First-principles data

SiH2(NEt2)2 adsorbed on hydroxylated anatase TiO2(001), with 4.7 terminal OH per nm², coverage 0.39 per nm², intact by RPBE-D3//r2SCAN+rVV10 (remark: not checked against measurements; the real surface's reconstruction is left out; at best metastable, as a reacted form is lower in r2SCAN+rVV10) → binding energy to the surface (negative if bound) -0.96 eV
α-quartz SiO2 in P3221, trigonal, copper replacing silicon, charge -2, spin 1/2, about C2 symmetry, nucleus: O with 1 Si at 1.55 Å and 1 Cu at 1.87 Å, 1.87 Å from the atom with the most spin, mean of 2 alike by HSE06 → a_iso(¹⁷O) -21.5 MHz, ¹⁷O dipolar hyperfine coupling T (A∥ = a_iso + 2T) -8.32 MHz, ¹⁷O nuclear quadrupole coupling e²Qq/h -3.04 MHz, electric field gradient asymmetry parameter 0.66, spin density integrated over the atom's Voronoi cell 0.044 electrons, Ns↑ − Ns↓ in the atom's PAW sphere 0.003 electrons
m-ZrO2, interstitial hydrogen atom, total spin moment of 0 μB in the +1 charge state and 1 μB in the 0 charge state by HISS (remark: one charge is never the lowest (negative U); the host also self-traps holes; such values missed their lab check) → emission FWHM at 0 K for hole capture in charge state 0 0.57 eV
H_i at the CoSi2(111)/3C-SiC(111) CSL interface (both surfaces Si-terminated), interfacial solute density of one atom per 1.10 nm², 9:13 surface cells in coincidence at 13.9°, SiC side strained by 1.5% and 1.5% by r²SCAN (remark: this method missed its lab check; an idealized interface, with no sites tried inside the SiC) → solute-induced change in the work of separation per solute atom in the Rice-Wang model, solute on the CoSi2 side after fracture (negative = embrittling) -0.36 eV, change in Griffith work of interfacial separation due to the solute, per unit area, solute on the CoSi2 free surface after cleavage -0.05 J m⁻²
gaseous ZrCl4(NCMe), name: (acetonitrile)tetrachlorozirconium by binary-encounter-Bethe (BEB) theory on Hartree-Fock orbitals with an ωB97M-V threshold (remark: not checked against measurements; Hartree-Fock's electronic state may differ from DFT's) → σ_max (total electron-impact ionization) 21.8 Å², electron energy at the peak of the ionisation cross section 73 eV
dissociation of adsorbed NiI2 into adsorbed NiI and I on Ni(111) by harmonic transition-state theory on RPBE//rev-vdW-DF2 (remark: the saddle has no imaginary mode on a rigid slab) → 200 °C forward rate constant, log10(k/s⁻¹) 9.2, 300 °C forward rate constant, log10(k/s⁻¹) 9.8, 400 °C forward rate constant, log10(k/s⁻¹) 10.2, log10 of the reverse rate constant in s⁻¹ at 300 °C, per site at unit coverages 11.3
fifth transition state in the aqueous cleavage of the Si-O bond of SiF3-OSi(OH)3 (a cluster model of SiO2) by H2PO4⁻, 3 further explicit waters, etchant at 1 mol/L, associative path; at this point: Si-O breaks by ωB97M-V/SMD//B3LYP-D4 → Wiberg bond order (WBO) of the silicon–oxygen bond to the leaving group 0.14, intrinsic atomic orbital partial charge on the central silicon atom 1.98 e, charge of the departing O atom in the intrinsic atomic orbital basis -0.89 e
pristine TiN(100), reaction [C4H9S]* + Ru(C6H6)(chd) → [C4H9S]Ru(C6H6)* + chd (Ru(C6H6)(chd) = (benzene)(1,3-cyclohexadiene)ruthenium) at a full inhibitor layer of butanethiol (bound by BuSH → C4H9S* + ½ H2; 5.6 per nm²), slab cell with a surface area of 1.78 nm² by rev-vdW-DF2//r2SCAN+rVV10 (remark: not checked against measurements; from a constrained structure, not a true saddle; its electronic state is in doubt; the reference layer relaxed to a lower form) → transition-state energy relative to the separated reactants 5.54 eV, barrier height measured from the adsorbed state 5.95 eV